Calculated properties

A15 PdV3 [Pm-3n, No. 223], As_V, 1-in-24 replacement
functional: DFT-r2SCAN
near-Fermi-level density of states (DOS, window half-width ≈ 0.4 eV): 1.159 states/eV per atom

CsAgCl3 [I4/mmm]
functional: rev-vdW-DF2
near-Fermi-level density of states (DOS, window half-width ≈ 0.4 eV): 0.254 states/eV per atom

CrTiC [P-62m, No. 189], N_C (9-fold site), 1-in-9 replacement
functional: DFT-r2SCAN
near-Fermi-level density of states (DOS, window half-width ≈ 0.4 eV): 0.434 states/eV per atom
spin polarization near the Fermi level: -62.52 %
total magnetic moment per cell: 10.71 μB
largest on-site spin moment: 1.509 μB

CuPd5Mg4 [P4/mmm, No. 123], Ag_Pd (next to 4 Cu, 4 Mg and 6 Pd), 1-in-20 replacement
functional: DFT-PBEsol
near-Fermi-level density of states (DOS, window half-width ≈ 0.4 eV): 0.310 states/eV per atom

Fe5Co6Ga [Immm], neutral Fe-on-Co antisite (next to 6 Co, 6 Fe and 2 Ga), 24-atom cell
functional: DFT-r2SCAN
near-Fermi-level density of states (DOS, window half-width ≈ 0.4 eV): 0.314 states/eV per atom
spin polarization near the Fermi level: -6.17 %
total magnetic moment per cell: 49.05 μB
largest on-site spin moment: 3.063 μB

Ca3Zn2Ga9 [C2/m]
functional: optB88-vdW
near-Fermi-level density of states (DOS, window half-width ≈ 0.4 eV): 0.333 states/eV per atom

Ta2CrFe3 [R-3m], neutral Cr vacancy, 24-atom cell
functional: DFT-r2SCAN
near-Fermi-level density of states (DOS, window half-width ≈ 0.4 eV): 0.855 states/eV per atom
spin polarization near the Fermi level: 17.45 %
total magnetic moment per cell: 25.22 μB
largest on-site spin moment: 2.370 μB

GaInNAs [Pmm2, No. 25]
functional: HSE12s
near-Fermi-level density of states (DOS, window half-width ≈ 0.4 eV): 0.104 states/eV per atom

L12 Ru3Nb, Hf_Ru, 1-in-24 replacement
functional: DFT-HSE06
near-Fermi-level density of states (DOS, window half-width ≈ 0.4 eV): 0.817 states/eV per atom

GaPd3Sr2Ge4 [C222, No. 21], Ca_Sr, 1-in-6 replacement
functional: N12
near-Fermi-level density of states (DOS, window half-width ≈ 0.4 eV): 0.424 states/eV per atom

Al4Au3Ca2Si2 [Cmmm, No. 65]
functional: vdW-DF-cx
near-Fermi-level density of states (DOS, window half-width ≈ 0.4 eV): 0.321 states/eV per atom

Rh2BaP2 [I4/mmm, No. 139], Ir_Rh, 1-in-10 replacement
functional: DFT-r2SCAN
near-Fermi-level density of states (DOS, window half-width ≈ 0.4 eV): 0.632 states/eV per atom

NiPt2Y3 [P2_1/m, No. 11], Pt_Ni⁰, cell size N_atoms = 24
functional: DFT-HSE06
near-Fermi-level density of states (DOS, window half-width ≈ 0.4 eV): 0.520 states/eV per atom

HfTi3Al2 [P-3m1]
functional: DFT-r2SCAN
near-Fermi-level density of states (DOS, window half-width ≈ 0.4 eV): 0.920 states/eV per atom

Ru6NbTi5 [Immm, No. 71]
functional: r2SCAN+D3(BJ)
near-Fermi-level density of states (DOS, window half-width ≈ 0.4 eV): 0.391 states/eV per atom

IrNb3 [Pm-3n, No. 223], Ga_Ir, dopant: Ga, 25%
functional: DFT-r2SCAN
near-Fermi-level density of states (DOS, window half-width ≈ 0.4 eV): 0.819 states/eV per atom

CuPd2V [Fmmm, No. 69], Cr_V, 1-in-8 replacement
functional: DFT-r2SCAN
near-Fermi-level density of states (DOS, window half-width ≈ 0.4 eV): 0.664 states/eV per atom
spin polarization near the Fermi level: -2.62 %
total magnetic moment per cell: 1.003 μB
largest on-site spin moment: 3.456 μB

ordered YZn2Ga0.5Al1.5 [P-4m2, No. 115], V_Y⁰, cell size N_atoms = 30
functional: DFT-PBEsol
near-Fermi-level density of states (DOS, window half-width ≈ 0.4 eV): 0.325 states/eV per atom

ordered W0.5Mo4.5Ge3 [C2, No. 5], Nb_Mo (6-fold site), 1-in-18 replacement
functional: DFT-r2SCAN
near-Fermi-level density of states (DOS, window half-width ≈ 0.4 eV): 0.621 states/eV per atom

Zn2Ca3As4 [C2/m, No. 12], In_Zn, 1-in-8 replacement
functional: DFT-r2SCAN
near-Fermi-level density of states (DOS, window half-width ≈ 0.4 eV): 0.096 states/eV per atom

Au2CoSc3 [P4/mmm, No. 123], Zn_Au, dopant: Zn, 25%
functional: N12
near-Fermi-level density of states (DOS, window half-width ≈ 0.4 eV): 0.796 states/eV per atom
spin polarization near the Fermi level: 1.03 %
largest on-site spin moment: 0.581 μB

ULi2N2 [P-3m1, No. 164], Li_U⁰, cell size N_atoms = 30
functional: DFT-r2SCAN
near-Fermi-level density of states (DOS, window half-width ≈ 0.4 eV): 0.284 states/eV per atom
spin polarization near the Fermi level: 98.96 %
total magnetic moment per cell: 7 μB
largest on-site spin moment: 1.856 μB

Ti3MgC [Pm-3m, No. 221], Sn_Mg, 1-in-8 replacement
functional: DFT (LDA)
near-Fermi-level density of states (DOS, window half-width ≈ 0.4 eV): 0.658 states/eV per atom

blue gold (In2Au), Ag_In, dopant: Ag, 12.5%
functional: WC
near-Fermi-level density of states (DOS, window half-width ≈ 0.4 eV): 0.373 states/eV per atom

Sr2CuO3 [Immm], Sb substituting for Cu, 1 in 5
functional: DFT-r2SCAN
remark: doubtful: the average over energy may be far from the value at the Fermi level itself, and can even change the other way
near-Fermi-level density of states (DOS, window half-width ≈ 0.4 eV): 0.142 states/eV per atom

Zn3Hf3N [Fd-3m, No. 227]
functional: HSEsol
near-Fermi-level density of states (DOS, window half-width ≈ 0.4 eV): 0.475 states/eV per atom

TaBaSe3 [P6_3/mmc, No. 194], Sc_Ba, 1-in-6 replacement
functional: BEEF-vdW
near-Fermi-level density of states (DOS, window half-width ≈ 0.4 eV): 0.418 states/eV per atom

Sc8C3O [R-3m]
functional: DFT-HSE06
near-Fermi-level density of states (DOS, window half-width ≈ 0.4 eV): 0.441 states/eV per atom

TcSi [P213], Pb substituting for Si, 1 in 16
functional: optB86b-vdW
near-Fermi-level density of states (DOS, window half-width ≈ 0.4 eV): 0.710 states/eV per atom

CuGePS [R3m, No. 160]
functional: DFT-HSE06
near-Fermi-level density of states (DOS, window half-width ≈ 0.4 eV): 0.014 states/eV per atom

Au3PdHf2 [P4mm, No. 99]
functional: r2SCAN+SOC
near-Fermi-level density of states (DOS, window half-width ≈ 0.4 eV): 0.261 states/eV per atom

AuPt5 [P4/mmm, No. 123], Ga_Pt (site 3 of 3), 1-in-20 replacement
functional: MS0
near-Fermi-level density of states (DOS, window half-width ≈ 0.4 eV): 1.141 states/eV per atom